First-principles data

crystal & symmetry & system & method & remark & result \\
\hline
TbIr3B2 & P6/mmm, hexagonal & - & DFT (r2SCAN) & - & B quadrupolar coupling constant C$_{Q}$ (absolute value) 0.293 MHz; max. NQR freq. (B) 0.147 MHz \\
amorphous silicon-nitrogen-oxygen-hydrogen (76 at.% Si, 7 at.% N, 7 at.% O and 10 at.% H, ρ = 2.179 g/cm³) & - & - & DFT (r2SCAN) & a learned potential made the glass & dielectric constant κ (static) 13.220 \\
MgSnN2 & I-42d & O on N's site, in equilibrium with the phases into which the crystal would decompose & r2SCAN with HSE06 band edges & - & defect formation energy at the valence band maximum (q = +1) -0.40 eV \\
HgI$_{2}$(001) [P4$_{2}$/nmc] grown on HfO$_{2}$(001) [Pbca] & - & - & r2SCAN+rVV10 & - & W$_{sep}$ 0.35 J/m²; shortest nearest-neighbour distance across the interface 2.83 Å; interface dipole -0.93 eV \\
BiB$_{2}$O$_{4}$F & P3$_{2}$, no. 145 & Pb on the Bi site & r2SCAN with HSE06 band edges & - & (+1/0) level relative to the valence band maximum 1.31 eV; (+1/0) level's depth below the conduction band minimum 4.64 eV \\
La$_{2}$Rh$_{2}$AuSi$_{3}$ & Amm2, no. 38 & - & DFT (r2SCAN) & - & principal component of the electric field gradient at the gold site 48.5 ×10²¹ V/m²; Au quadrupolar asymmetry parameter η$_{Q}$ 0.11; Au quadrupolar coupling constant C$_{Q}$ (absolute value) 642 MHz; max. NQR freq. (Au) 321 MHz \\
La$_{2}$IrPd & Amm2, no. 38 & 193Ir Mössbauer spectrum & DFT (r2SCAN) & - & quadrupole splitting (QS) at the Ir site 1.44 mm/s; principal component of the electric field gradient at the iridium site 8.95 ×10²¹ V/m²; Ir quadrupolar asymmetry parameter η$_{Q}$ 0.53 \\
LiVP$_{2}$O$_{7}$ & P2$_{1}$, no. 4 & - & r2SCAN+U & - & u$_{rms}$(Li) along a at 298 K 0.123 Å; u$_{rms}$(Li) along b at 298 K 0.110 Å; root mean square atomic displacement (Li, ∥ c, 298 K) 0.121 Å; u$_{rms}$(V) along a at 298 K 0.066 Å; u$_{rms}$(V) along b at 298 K 0.065 Å; root mean square atomic displacement (V, ∥ c, 298 K) 0.068 Å \\
Ti$_{6}$MnRh$_{5}$ & Cmmm, no. 65 & - & r2SCAN+SOC & - & MAE per unit volume 0.0008 MJ/m³; magnetocrystalline anisotropy energy 0.0009 meV per magnetic atom \\
Co$_{2}$TeO$_{3}$ & C2/c, no. 15 & - & DFT (r2SCAN) & - & Néel temperature 86 K; magnetic transition temperature (MFA) 166 K; paramagnetic Curie–Weiss temperature -190 K; total magnon bandwidth W$_{mag}$ 33 meV; maximum magnon velocity 14 km/s; spin-wave velocity along the slowest direction 3.9 km/s \\
SrMoN3 & P1 & N vacancy, site 1a at 0.65 0.38 0.68 & r2SCAN with HSE06 band edges & further charges may be stable & (+2/+1) level relative to the valence band maximum 0.28 eV; (+2/+1) level's depth below the conduction band minimum 1.15 eV \\
PbF$_{2}$(111) [Fm-3m] on MoS$_{2}$(0001) [P6$_{3}$/mmc] & - & - & r2SCAN+rVV10 with HSE06 band edges & this method missed its lab check & conduction band lineup (film measured from the substrate) 2.32 eV \\